We ran r2SCAN on Tm5Ir4Si10 (P4/mbm) and found that its states at the Fermi level per eV per atom of its element (Tm 5d) is 0.45, its states at the Fermi level per eV per atom of its element (Ir 5d) is 0.32 and its states at the Fermi level per eV per atom of its element (Si 3p) is 0.23.